First-principles data

crystal  case  method  remark  BE(C 1s) relative to E_vac of the surface prior to adsorption (single-line experimental calibration) [eV]
Si(100)-(2×1), with one F on each dimer atom  C atom (bonded to 3 H and N; one of 2 alike) of intact adsorbed SiMe3(NMe2), coverage 0.85 per nm²  HSE06 ΔSCF on r2SCAN+rVV10 geometries  its lab check passed, but had no case like this  292.15